Computed values

We ran DFT (r2SCAN) on RaCu$_2$O$_2$ (space group I4$_1$/amd, no. 141) and found that its ε$_{misfit}$ on Si(001) (best match with symmetry retained) is 7.1 %, its minimum matching area on Si(001) within 2% lattice mismatch is 133 Å², its in-plane strain for the best simple symmetry-conserving match to the silicon (001) substrate is 7.1 % and its in-plane strain for the best simple epitaxial match to the silicon (001) substrate is 7.1 %.